Computed values

Si5C3 in P-43m | PBE | mixing enthalpy (reference states: C and Si, both in space group Fd3̄m): 156.9 meV per atom